[DFT (PBEsol)] monoclinic WMoSi₄ in No. 12, +2% uniaxial strain along [100] (remark: doubtful: the average over energy may be far from the value at the Fermi level itself, and can even change the other way): density of states within about 0.2 eV of the Fermi level = 0.103 states/eV per atom
[DFT (PBEsol)] AlVSi2S2 in P4mm: density of states within about 0.2 eV of the Fermi level = 0.576 states/eV per atom
[TPSS] tetragonal AgMg₂OH₃ in No. 123: density of states within about 0.2 eV of the Fermi level = 0.069 states/eV per atom
[DFT (PBEsol)] B2 ScCd in No. 221: density of states within about 0.2 eV of the Fermi level = 1.054 states/eV per atom, mean Fermi velocity = 3.351 10⁵ m/s
[PBE+rVV10L] HfRuCoNi in F-43m, on the lattice of TiRuCoNi: density of states within about 0.2 eV of the Fermi level = 0.715 states/eV per atom, mean Fermi velocity = 2.015 10⁵ m/s, spin polarisation near the Fermi level = -53.49 %, largest spin moment on one atom = 1.713 μB
[DFT (PBE)] hexagonal NiCuAl₆ in No. 187, on the lattice of NiAgAl6: density of states within about 0.2 eV of the Fermi level = 0.506 states/eV per atom
[DFT (PBE)] cubic Ag₃CdNiSe₄ in No. 215, +0.5% uniaxial strain along [001]: density of states within about 0.2 eV of the Fermi level = 0.706 states/eV per atom, spin polarisation near the Fermi level = 6.38 %, largest spin moment on one atom = 0.670 μB, energy relative to the unstrained cell = 0.031 meV/atom, uniaxial stress, positive in tension = 0.078 GPa
[DFT (PBEsol)] WMoN2 in P3m1, +2% biaxial strain in the (10-10) plane: density of states within about 0.2 eV of the Fermi level = 0.699 states/eV per atom
[SCAN] rhombohedral BiFeO3 in R3c, -3% biaxial strain in the (0001) plane (remark: not the ground state): density of states within about 0.2 eV of the Fermi level = 0.244 states/eV per atom, spin polarisation near the Fermi level = -18.56 %, largest spin moment on one atom = 4.105 μB; vs measured: unstrained BiFeO3 (perovskite, R3c): ordered moment 3.7 μB (for Fe, neutron diffraction)
[WC] hexagonal LaMn₂Co₃ in No. 191: density of states within about 0.2 eV of the Fermi level = 1.107 states/eV per atom, spin polarisation near the Fermi level = 14.10 %, largest spin moment on one atom = 2.486 μB
[DFT (PBE)] monoclinic NaLiMn₂S₄ in No. 6: density of states within about 0.2 eV of the Fermi level = 0.548 states/eV per atom, spin polarisation near the Fermi level = 100 %
[r2SCAN meta-GGA] NbTiSi2 in Cmmm: density of states within about 0.2 eV of the Fermi level = 0.493 states/eV per atom
[RPBE] tetragonal YRu₂Si₂ in No. 139, at 8 GPa: density of states within about 0.2 eV of the Fermi level = 0.526 states/eV per atom
[DFT-LDA] hexagonal RhCo in No. 187, -2% biaxial strain in the (0001) plane: density of states within about 0.2 eV of the Fermi level = 1.532 states/eV per atom, mean Fermi velocity = 2.969 10⁵ m/s, spin polarisation near the Fermi level = 18.01 %, largest spin moment on one atom = 1.460 μB
[LAK] rhombohedral MgRuO₃ in No. 148, on the lattice of MgFeO3 (remark: doubtful: the average over energy may be far from the value at the Fermi level itself, and can even change the other way): density of states within about 0.2 eV of the Fermi level = 0.666 states/eV per atom
[DFT (PBE)] BaZn2 in Imma, -2% biaxial strain in the (001) plane: density of states within about 0.2 eV of the Fermi level = 0.645 states/eV per atom